[DFT (PBEsol)] Σ51 (772)[1-10] symmetric tilt grain boundary in bcc W (remark: the same calculation in r2SCAN missed its lab check): GBE (grain boundary energy) = 2.583 J m⁻²
[r2SCAN meta-GGA] Σ3 (33-1)/(1 1 13)[1-10] asymmetric tilt boundary in a diamond-cubic Si bicrystal (remark: not checked against measurements): GBE (grain boundary energy) = 0.806 J m⁻², excess volume per unit area = 0.11 Å
[DFT (PBEsol)] Σ99 (771)[1-10] symmetric tilt grain boundary in diamond-cubic Ge (remark: not checked against measurements; a lower structure may exist; may depend on the cell's size): GBE (grain boundary energy) = 0.361 J m⁻²
[DFT (PBEsol)] Σ13 (510)[001] symmetric tilt grain boundary in C11b WSi2 (remark: not checked against measurements): GBE (grain boundary energy) = 1.721 J m⁻²
[r2SCAN meta-GGA] the (130) twin boundary in C54 TiSi2, with a the shortest axis and c the longest (remark: not checked against measurements): grain boundary energy (γgb) = 0.715 J m⁻², excess volume per unit area = -0.06 Å
[DFT (PBEsol)] the Σ25 (430)[001] symmetric tilt grain boundary in fluorite NiSi2 (remark: not checked against measurements; may depend on the cell's size): GBE (grain boundary energy) = 0.854 J m⁻²
[DFT (PBEsol)] Σ21 (111) twist grain boundary in rock-salt MgO (remark: not checked against measurements): GBE (grain boundary energy) = 1.351 J m⁻²
[r2SCAN meta-GGA] Σ99 (7 7 10)[1-10] symmetric tilt grain boundary in bcc Ta (remark: this method missed its lab check; may depend on the cell's size): grain boundary energy (γgb) = 1.294 J m⁻², excess volume per unit area = 0.09 Å
[RPBE] the Σ35 (513)[11-2] symmetric tilt grain boundary in L12 Al3Sc (remark: not checked against measurements): GBE (grain boundary energy) = 0.875 J m⁻²
[RPBE] symmetrical tilt grain boundary (20-25)[1-210] in hcp osmium (remark: the same calculation in r2SCAN missed its lab check; a lower structure may exist; may depend on the cell's size): GBE (grain boundary energy) = 1.789 J m⁻²
[RPBE] asymmetric 51.7° grain boundary (6 -8 5)/(2 0 -1) (Σ25) in fcc Cu (remark: not checked against measurements): grain boundary energy (γgb) = 0.74 J m⁻²
[r2SCAN meta-GGA] asymmetric 44.4° grain boundary (1 -11 5)/(-1 -1 1) (Σ21) in CsCl-type IrAl (remark: not checked against measurements): grain boundary energy (γgb) = 1.55 J m⁻²
[DFT (PBEsol)] (201)[010] symmetric tilt grain boundary in θ-CuAl2 (remark: not checked against measurements; sensitive to the k-points): GBE (grain boundary energy) = 0.245 J m⁻²
[r2SCAN meta-GGA] 34.3°/[110] asymmetric tilt boundary joining the (-6 6 5) plane of one grain to the (1 -1 -3) plane of the other in CsCl-type RuAl (remark: not checked against measurements): grain boundary energy (γgb) = 1.76 J m⁻²
[r2SCAN meta-GGA] Σ25 (710)[001] symmetric tilt grain boundary in fcc Ir (remark: this method missed its lab check): grain boundary energy (γgb) = 1.893 J m⁻², excess volume per unit area = 0.34 Å
[RPBE] (11-21)[1-100] symmetric tilt grain boundary in AlB2-type TiB2 (remark: not checked against measurements): GBE (grain boundary energy) = 2.509 J m⁻²
[RPBE] Σ25 (430)[001] symmetric tilt grain boundary in fluorite CoSi2 (remark: not checked against measurements; may include another fault beside the boundary; a lower structure may exist; may depend on the cell's size): GBE (grain boundary energy) = 0.807 J m⁻²
[r2SCAN meta-GGA] the asymmetric 48.2° grain boundary (5 -7 1)/(-1 -1 1) (Σ15) in L12 Al3Lu (remark: not checked against measurements): grain boundary energy (γgb) = 0.96 J m⁻²
[r2SCAN meta-GGA] the Σ5 (001) twist grain boundary in rock-salt TaC (remark: not checked against measurements): grain boundary energy (γgb) = 2.269 J m⁻², excess volume per unit area = 0.60 Å
[r2SCAN meta-GGA] [1-100](11-21) symmetric tilt GB (tilt axis, then GB plane) in hcp Ru (remark: this method missed its lab check): grain boundary energy (γgb) = 0.995 J m⁻², excess volume per unit area = 0.05 Å
[r2SCAN meta-GGA] Σ53 (720)[001] symmetric tilt grain boundary in fcc Rh (remark: this method missed its lab check): GBE (grain boundary energy) = 1.680 J m⁻², excess volume per unit area = 0.36 Å
[RPBE] the Σ7 (321)[-111] symmetric tilt grain boundary in fcc Au (remark: the same calculation in r2SCAN missed its lab check): GBE (grain boundary energy) = 0.289 J m⁻²
[DFT (PBEsol)] Σ5 (310)[001] symmetric tilt grain boundary in rutile SnO2 (remark: not checked against measurements): GBE (grain boundary energy) = 1.016 J m⁻²
[DFT (PBEsol)] the Σ5 (210)[001] symmetric tilt grain boundary in rock-salt TiC (remark: not checked against measurements): GBE (grain boundary energy) = 2.184 J m⁻²
[DFT (PBEsol)] asymmetric 93° (-1 -1 0)/(1 4 -3) bicrystal boundary in TiSi (FeB prototype) (remark: not checked against measurements; a lower structure may exist): grain boundary energy (γgb) = 1.48 J m⁻²
[RPBE] the Σ51 (551)[1-10] symmetric tilt grain boundary in CsCl-type RhAl (remark: not checked against measurements): GBE (grain boundary energy) = 1.276 J m⁻²
[DFT (PBEsol)] Σ27 (115)[1-10] symmetric tilt grain boundary in CsCl-type NiAl (remark: not checked against measurements): GBE (grain boundary energy) = 1.112 J m⁻²
[RPBE] (552) symmetric tilt boundary about the [1-10] axis in β-phase Sn (remark: the same calculation in r2SCAN missed its lab check; may depend on the cell's size; the boundary is a wide layer): GBE (grain boundary energy) = 0.199 J m⁻²
[DFT (PBEsol)] Σ33(441)[1-10] symmetric tilt GB in bcc Mo (remark: the same calculation in r2SCAN missed its lab check): GBE (grain boundary energy) = 1.948 J m⁻²
[RPBE] asymmetric (-3 7 -6)/(-3 1 -6) grain boundary with a misorientation of 47° in C11b MoSi2 (remark: not checked against measurements; a lower structure may exist): grain boundary energy (γgb) = 2.01 J m⁻²
[RPBE] Σ51 (551)[1-10] symmetric tilt grain boundary in rock-salt ZrN (remark: not checked against measurements): GBE (grain boundary energy) = 1.781 J m⁻²
[r2SCAN meta-GGA] (11-20) twin boundary in WC-type WC (remark: not checked against measurements): grain boundary energy (γgb) = 2.794 J m⁻², excess volume per unit area = 0.08 Å